Relaxed structures from a DFT study of the reaction Mn* + WF6(g) → [1 W in Mn's place, with 4 F adsorbed]* + MnF2(g) at a top Mn atom (originally bonded to 5 O) on bare MnO(100)

They can include metastable forms and reference structures, such as a clean host or a free molecule. Learned potentials proposed many of the starting structures, and made any amorphous part.

A slab (F4Mn55O56W, net moment 5 μB), relaxed in r2SCAN+rVV10 with the first 28 atoms held:
116
Lattice="11.2559 0 0 -4.0993 12.0233 0 0 0 27.5" pbc="T T F"
Mn 9.128 0.386 6.017
O 6.982 0.799 6
Mn 4.816 1.245 6.017
O 2.669 1.659 6.001
Mn 0.503 2.103 6.017
O 9.612 2.517 6
Mn 7.446 2.962 6.017
O 5.299 3.377 6.001
Mn 3.133 3.821 6.017
O 0.987 4.235 6
Mn -1.179 4.68 6.017
O 7.929 5.094 6.001
Mn 5.764 5.538 6.017
O 3.617 5.953 6
Mn 1.45 6.398 6.017
O -0.696 6.812 6.001
Mn 8.394 7.256 6.017
O 6.247 7.67 6
Mn 4.081 8.115 6.016
O 1.934 8.53 6.001
Mn -0.232 8.974 6.017
O -2.378 9.388 6
Mn 6.711 9.833 6.017
O 4.565 10.247 6.001
Mn 2.399 10.691 6.017
O 0.252 11.105 6
Mn -1.914 11.551 6.016
O -4.061 11.965 6.001
Mn -0.67 6.761 8.14
O 9.175 0.325 8.195
Mn 7.017 0.762 8.177
O 4.841 1.168 8.177
Mn 2.694 1.614 8.175
O 0.513 2.028 8.186
Mn 9.628 2.475 8.192
O 7.505 2.893 8.199
Mn 5.346 3.323 8.175
O 3.157 3.757 8.175
Mn 1.026 4.171 8.175
O -1.111 4.64 8.197
Mn 7.956 5.029 8.172
O 5.812 5.488 8.186
Mn 3.686 5.886 8.186
O 1.467 6.34 8.17
O 8.476 7.205 8.204
Mn 6.285 7.591 8.191
O 4.148 8.04 8.192
Mn 1.996 8.479 8.17
O -0.188 8.882 8.184
Mn -2.357 9.334 8.182
O 6.753 9.74 8.194
Mn 4.606 10.195 8.18
O 2.444 10.627 8.167
Mn 0.293 11.065 8.157
O -1.877 11.47 8.179
Mn -4.039 11.901 8.176
O 7.028 0.682 10.344
O 5.321 3.265 10.309
O 8.081 5.051 10.297
Mn 1.596 6.258 10.301
O 2.043 8.457 10.335
Mn -0.127 8.907 10.323
Mn 2.498 10.591 10.347
Mn -1.856 11.436 10.346
Mn 9.177 0.303 10.401
Mn 4.89 1.156 10.375
O 2.678 1.544 10.355
Mn 0.527 1.974 10.378
Mn 3.235 3.692 10.377
O 1.007 4.129 10.359
Mn -1.155 4.522 10.386
O 3.656 5.852 10.358
Mn 8.426 7.099 10.403
Mn 4.21 7.972 10.394
O -2.297 9.244 10.392
Mn 6.771 9.672 10.396
O 4.644 10.142 10.372
O 0.297 10.994 10.357
O -4.011 11.838 10.368
O 9.658 2.443 10.475
Mn 7.495 2.91 10.473
Mn 5.935 5.33 10.492
O 6.353 7.536 10.476
O -0.487 6.769 10.598
Mn 7.008 0.621 12.545
O 4.763 1.014 12.519
Mn 2.702 1.43 12.529
O 7.366 2.639 12.503
O 3.102 3.638 12.534
Mn 1.105 3.856 12.515
O -0.66 4.94 12.506
O 5.639 5.304 12.505
Mn 3.668 5.749 12.546
O 1.53 6.469 12.503
O -2.201 7.306 12.517
Mn 2.199 8.506 12.523
O 0.05 8.711 12.525
O 2.479 10.59 12.542
Mn 0.354 10.963 12.518
O -1.81 11.33 12.549
Mn -4.002 11.799 12.541
O 9.224 0.169 12.57
O 0.554 1.86 12.564
O 4.207 7.998 12.576
Mn -2.392 9.371 12.556
O 6.811 9.671 12.573
Mn 4.721 10.105 12.552
W -0.453 6.758 12.652
Mn 9.531 2.245 12.786
Mn 5.235 3.101 12.772
Mn 6.226 7.379 12.772
Mn 7.399 4.504 13.854
F 9.131 3.511 14.29
F 7.209 6.484 14.288
F -0.363 6.808 14.518
F 5.824 3.529 14.666

A slab (F4Mn55O56W, net moment 5 μB), relaxed in r2SCAN+rVV10 with the first 28 atoms held:
116
Lattice="11.2559 0 0 -4.0993 12.0233 0 0 0 27.5" pbc="T T F"
Mn 9.128 0.386 6.017
O 6.982 0.799 6
Mn 4.816 1.245 6.017
O 2.669 1.659 6.001
Mn 0.503 2.103 6.017
O 9.612 2.517 6
Mn 7.446 2.962 6.017
O 5.299 3.377 6.001
Mn 3.133 3.821 6.017
O 0.987 4.235 6
Mn -1.179 4.68 6.017
O 7.929 5.094 6.001
Mn 5.764 5.538 6.017
O 3.617 5.953 6
Mn 1.45 6.398 6.017
O -0.696 6.812 6.001
Mn 8.394 7.256 6.017
O 6.247 7.67 6
Mn 4.081 8.115 6.016
O 1.934 8.53 6.001
Mn -0.232 8.974 6.017
O -2.378 9.388 6
Mn 6.711 9.833 6.017
O 4.565 10.247 6.001
Mn 2.399 10.691 6.017
O 0.252 11.105 6
Mn -1.914 11.551 6.016
O -4.061 11.965 6.001
O 9.17 0.299 8.168
Mn 7.014 0.746 8.165
O 4.854 1.157 8.185
Mn 2.708 1.607 8.168
O 0.557 2.038 8.181
Mn 9.65 2.474 8.166
O 7.48 2.897 8.177
Mn 5.333 3.334 8.173
O 3.168 3.757 8.181
Mn 1.015 4.196 8.181
O -1.136 4.61 8.185
Mn 7.979 5.042 8.178
O 5.818 5.477 8.188
Mn 3.658 5.893 8.179
O 1.515 6.343 8.181
Mn -0.658 6.753 8.16
O 8.427 7.211 8.18
Mn 6.282 7.612 8.187
O 4.115 8.052 8.193
Mn 1.948 8.482 8.186
O -0.195 8.926 8.2
Mn -2.33 9.33 8.175
O 6.781 9.757 8.195
Mn 4.598 10.183 8.17
O 2.434 10.607 8.194
Mn 0.283 11.036 8.192
O -1.871 11.454 8.202
Mn -4.023 11.915 8.171
Mn 9.205 0.269 10.333
O 7.035 0.693 10.343
O 2.738 1.564 10.341
O 9.67 2.387 10.312
O -0.623 6.743 10.283
Mn 4.892 1.151 10.356
Mn 0.576 2.01 10.359
Mn 7.537 2.846 10.366
O 5.36 3.284 10.35
Mn 3.194 3.719 10.385
O 1.045 4.175 10.4
Mn -1.097 4.629 10.444
O 8.01 5.012 10.384
Mn 5.88 5.426 10.395
O 3.676 5.854 10.369
Mn 1.471 6.309 10.372
Mn 8.549 7.127 10.37
O 6.333 7.569 10.386
Mn 4.135 7.984 10.373
Mn 6.787 9.699 10.361
O 4.624 10.134 10.362
Mn 2.468 10.571 10.377
O 0.313 10.948 10.431
Mn -1.83 11.429 10.375
O -3.987 11.848 10.354
O 1.965 8.411 10.477
Mn -0.169 8.788 10.492
O -2.284 9.236 10.571
O 9.299 0.271 12.524
Mn 7.095 0.665 12.532
O 4.88 1.076 12.536
Mn 2.774 1.541 12.539
O 0.674 1.943 12.522
Mn 9.712 2.273 12.517
O 7.45 2.725 12.525
Mn 5.404 3.203 12.537
O -1.163 4.237 12.512
Mn 3.864 5.665 12.523
O 4.191 7.844 12.548
Mn 4.718 10.203 12.538
O -1.841 11.463 12.536
Mn -3.942 11.889 12.519
O 3.254 3.651 12.55
Mn 0.941 4.037 12.588
Mn 8.126 4.792 12.578
O 5.947 5.332 12.557
F 1.737 6.072 12.574
F 8.236 7.041 12.574
Mn 6.201 7.532 12.557
O 6.708 9.704 12.552
O 2.637 10.631 12.551
Mn 0.377 11.08 12.556
Mn 2.277 8.513 12.674
Mn -2.499 9.472 12.69
O 0.139 8.992 12.877
O -0.608 6.553 14.351
O -1.928 8.976 14.549
W -0.325 8.215 14.578
F 1.705 8.269 14.681
F -0.06 8.518 16.401

A slab (F4Mn55O56W, net moment 5 μB), relaxed in r2SCAN+rVV10 with the first 28 atoms held:
116
Lattice="11.2559 0 0 -4.0993 12.0233 0 0 0 27.5" pbc="T T F"
Mn 9.128 0.386 6.017
O 6.982 0.799 6
Mn 4.816 1.245 6.017
O 2.669 1.659 6.001
Mn 0.503 2.103 6.017
O 9.612 2.517 6
Mn 7.446 2.962 6.017
O 5.299 3.377 6.001
Mn 3.133 3.821 6.017
O 0.987 4.235 6
Mn -1.179 4.68 6.017
O 7.929 5.094 6.001
Mn 5.764 5.538 6.017
O 3.617 5.953 6
Mn 1.45 6.398 6.017
O -0.696 6.812 6.001
Mn 8.394 7.256 6.017
O 6.247 7.67 6
Mn 4.081 8.115 6.016
O 1.934 8.53 6.001
Mn -0.232 8.974 6.017
O -2.378 9.388 6
Mn 6.711 9.833 6.017
O 4.565 10.247 6.001
Mn 2.399 10.691 6.017
O 0.252 11.105 6
Mn -1.914 11.551 6.016
O -4.061 11.965 6.001
Mn 0.289 11.055 8.148
O 9.177 0.327 8.193
Mn 7.027 0.762 8.168
O 4.852 1.166 8.165
Mn 2.684 1.607 8.164
O 0.509 2.038 8.192
Mn 9.64 2.477 8.194
O 7.512 2.9 8.194
Mn 5.347 3.32 8.166
O 3.169 3.763 8.173
Mn 1.013 4.169 8.17
O -1.13 4.642 8.203
Mn 7.96 5.034 8.2
O 5.814 5.485 8.206
Mn 3.676 5.894 8.192
O 1.481 6.341 8.174
Mn -0.666 6.761 8.16
O 8.452 7.191 8.208
Mn 6.28 7.601 8.185
O 4.154 8.03 8.201
Mn 1.995 8.478 8.173
O -0.192 8.885 8.175
Mn -2.357 9.33 8.178
O 6.746 9.739 8.197
Mn 4.608 10.189 8.184
O 2.454 10.632 8.159
O -1.884 11.47 8.161
Mn -4.039 11.914 8.184
O 7.053 0.687 10.344
Mn 4.886 1.111 10.33
O 2.676 1.502 10.311
O 5.343 3.238 10.297
Mn 3.18 3.691 10.337
O 1.011 4.152 10.342
Mn 1.602 6.219 10.305
O 2.05 8.489 10.315
Mn -0.132 8.901 10.322
Mn 2.51 10.593 10.328
O 0.311 10.998 10.334
Mn -1.871 11.427 10.328
Mn 9.201 0.301 10.396
Mn 0.546 2.036 10.44
Mn 7.525 2.895 10.445
Mn -1.104 4.524 10.411
O 8.068 5.015 10.38
O 3.67 5.838 10.422
Mn 8.423 7.091 10.395
Mn 4.178 7.946 10.424
O -2.323 9.289 10.359
Mn 6.773 9.681 10.396
O 4.657 10.134 10.378
O -4.024 11.869 10.383
O 9.653 2.448 10.489
Mn 5.872 5.371 10.478
O -0.553 6.776 10.529
O 6.341 7.518 10.525
O 3.201 3.389 12.393
O 1.405 6.694 12.35
Mn 7.041 0.607 12.529
O 4.86 0.942 12.498
Mn 2.764 1.377 12.481
O 7.326 2.681 12.527
Mn 5.273 3.065 12.471
O -0.617 4.967 12.525
O -2.25 7.293 12.456
Mn 2.196 8.556 12.519
O -0.114 8.847 12.504
Mn -2.343 9.384 12.547
Mn 4.734 10.105 12.548
O 2.536 10.563 12.543
Mn 0.367 10.933 12.502
O -1.86 11.391 12.543
O 9.222 0.186 12.584
O 0.497 1.939 12.617
O 5.656 5.159 12.563
W -0.47 6.777 12.626
O 4.203 7.957 12.606
O 6.815 9.663 12.584
Mn -3.993 11.831 12.553
Mn 9.605 2.249 12.777
Mn 3.687 5.696 12.779
Mn 6.241 7.49 12.751
Mn 1.248 3.852 12.912
Mn 7.592 4.674 13.362
F 9.099 3.605 14.193
F 2.308 5.074 14.153
F 7.198 6.476 14.208
F -0.412 6.911 14.483

A slab (F4Mn55O56W, net moment 5 μB), relaxed in r2SCAN+rVV10 with the first 28 atoms held:
116
Lattice="11.2559 0 0 -4.0993 12.0233 0 0 0 27.5" pbc="T T F"
Mn 9.128 0.386 6.017
O 6.982 0.799 6
Mn 4.816 1.245 6.017
O 2.669 1.659 6.001
Mn 0.503 2.103 6.017
O 9.612 2.517 6
Mn 7.446 2.962 6.017
O 5.299 3.377 6.001
Mn 3.133 3.821 6.017
O 0.987 4.235 6
Mn -1.179 4.68 6.017
O 7.929 5.094 6.001
Mn 5.764 5.538 6.017
O 3.617 5.953 6
Mn 1.45 6.398 6.017
O -0.696 6.812 6.001
Mn 8.394 7.256 6.017
O 6.247 7.67 6
Mn 4.081 8.115 6.016
O 1.934 8.53 6.001
Mn -0.232 8.974 6.017
O -2.378 9.388 6
Mn 6.711 9.833 6.017
O 4.565 10.247 6.001
Mn 2.399 10.691 6.017
O 0.252 11.105 6
Mn -1.914 11.551 6.016
O -4.061 11.965 6.001
Mn -0.663 6.74 8.149
O 9.171 0.299 8.173
Mn 7.018 0.739 8.171
O 4.86 1.176 8.177
Mn 2.704 1.603 8.172
O 0.555 2.035 8.18
Mn 9.65 2.469 8.169
O 7.484 2.896 8.181
Mn 5.333 3.335 8.173
O 3.167 3.759 8.182
Mn 1.013 4.192 8.18
O -1.14 4.603 8.181
Mn 7.978 5.04 8.178
O 5.82 5.481 8.188
Mn 3.657 5.894 8.179
O 1.517 6.35 8.178
O 8.425 7.211 8.179
Mn 6.278 7.615 8.191
O 4.113 8.052 8.197
Mn 1.959 8.486 8.176
O -0.19 8.931 8.184
Mn -2.345 9.337 8.171
O 6.772 9.752 8.199
Mn 4.6 10.185 8.18
O 2.437 10.604 8.203
Mn 0.286 11.059 8.194
O -1.873 11.455 8.202
Mn -4.019 11.907 8.177
Mn 9.209 0.255 10.343
Mn 4.892 1.15 10.35
O 2.729 1.57 10.345
O 9.677 2.389 10.326
O 5.366 3.301 10.349
O -0.629 6.73 10.263
O 7.05 0.691 10.354
Mn 0.574 1.99 10.357
Mn 7.538 2.838 10.365
Mn 3.194 3.72 10.38
O 1.04 4.174 10.386
O 8.016 5.011 10.394
Mn 5.876 5.43 10.388
O 3.674 5.859 10.374
Mn 1.463 6.312 10.361
Mn 8.553 7.127 10.368
O 6.327 7.559 10.401
Mn 4.119 7.993 10.386
Mn -0.161 8.8 10.361
Mn 6.807 9.692 10.387
O 4.631 10.122 10.38
Mn 2.444 10.561 10.41
O 0.32 11.014 10.414
Mn -1.809 11.41 10.403
O -3.99 11.834 10.355
Mn -1.093 4.625 10.452
O 1.973 8.403 10.506
O -2.292 9.227 10.549
O 9.301 0.235 12.536
Mn 7.136 0.649 12.527
O 4.888 1.203 12.521
Mn 2.756 1.551 12.534
O 0.656 1.919 12.52
Mn 9.734 2.27 12.52
O 7.496 2.722 12.527
Mn 5.418 3.23 12.537
O 3.173 3.686 12.549
Mn 3.843 5.677 12.516
F -0.021 9.104 12.506
Mn 4.711 10.15 12.54
O -1.869 11.443 12.548
Mn -3.936 11.841 12.524
Mn 0.977 4.016 12.561
O -1.127 4.262 12.55
Mn 8.136 4.773 12.556
O 5.928 5.322 12.567
F 1.709 6.13 12.567
F 8.253 7.025 12.604
Mn 6.196 7.526 12.557
O 4.161 7.863 12.585
O 6.755 9.649 12.589
O 2.61 10.596 12.567
Mn 2.188 8.458 12.735
Mn -2.403 9.379 12.722
Mn 0.392 11.232 12.663
O 1.268 8.186 14.619
O -1.643 8.766 14.581
O 0.287 10.844 14.745
W -0.052 9.191 15.205
F -0.096 9.089 17.05
